Computed values

K3TaO4 in Pmn21
functional: r2SCAN
V/N: 21.6 Å^3/atom